* TaNbN$_2$ [P$\bar{6}$], -1.5% uniaxial strain parallel to [0001]: GGA-PBE average volume per atom 11 Å3/atom